{"compound": "SnPdCu₂", "space_group": "No. 59", "method": "r2SCAN meta-GGA", "λ_dip (reflectance) [nm]": 510, "dip reflectance [%]": 37}
{"compound": "Sn₄AlAg₃Ca₂", "space_group": "No. 115", "method": "r2SCAN meta-GGA", "λ_dip (reflectance) [nm]": 620, "dip reflectance [%]": 47}
{"compound": "AlZr₆Te₂", "space_group": "No. 189", "method": "r2SCAN meta-GGA", "λ_dip (reflectance) [nm]": 460, "dip reflectance [%]": 42}
{"compound": "Mg₃Ca", "space_group": "No. 225", "method": "r2SCAN meta-GGA", "λ_dip (reflectance) [nm]": 390, "dip reflectance [%]": 66}
{"compound": "Tl₂AcO", "space_group": "No. 129", "method": "r2SCAN+rVV10", "λ_dip (reflectance) [nm]": 460, "dip reflectance [%]": 50}
{"compound": "Pd₃HfSc₂", "space_group": "No. 65", "method": "r2SCAN meta-GGA", "λ_dip (reflectance) [nm]": 440, "dip reflectance [%]": 22}
{"compound": "PtBiTe", "space_group": "No. 156", "method": "r2SCAN+rVV10", "λ_dip (reflectance) [nm]": 660, "dip reflectance [%]": 56}
{"compound": "ZnAuRhSc", "space_group": "No. 216", "method": "r2SCAN meta-GGA", "λ_dip (reflectance) [nm]": 540, "dip reflectance [%]": 39}
{"compound": "TaNbVRh", "space_group": "P4mm", "method": "r2SCAN meta-GGA", "λ_dip (reflectance) [nm]": 420, "dip reflectance [%]": 51}
{"compound": "In₂Mg₂Ba", "space_group": "No. 123", "method": "r2SCAN meta-GGA", "λ_dip (reflectance) [nm]": 480, "dip reflectance [%]": 46}
{"compound": "Pt₂IrMg₃La₃", "space_group": "No. 189", "method": "r2SCAN meta-GGA", "λ_dip (reflectance) [nm]": 460, "dip reflectance [%]": 41}
{"compound": "CuNiMg₂", "space_group": "No. 123", "method": "r2SCAN meta-GGA", "λ_dip (reflectance) [nm]": 620, "dip reflectance [%]": 60}